Computed values

Q: What does GFN1-xTB (tight binding) give for Ga4As3Bi [Amm2, No. 38] (remark: without LO-TO splitting)?
A: The top zone-centre optical mode is 206 cm⁻¹.

Task: estimate the PBEsol result for Cu3Sn [P63/mmc, No. 194] (+2% biaxial strain in the (0001) plane, other dimensions held) (remark: without LO-TO splitting).
Answer: top zone-centre optical mode 215 cm⁻¹

Task: estimate the PBEsol result for Rb2P2SO5 [Imm2] (remark: without LO-TO splitting).
Answer: top zone-centre optical mode 1222 cm⁻¹

Q: What does MACE-MPA-0 (machine-learned potential) give for NbCrN [P4/nmm, No. 129] (-2% uniaxial strain along [001]) (remark: without LO-TO splitting)?
A: The top zone-centre optical mode is 531 cm⁻¹.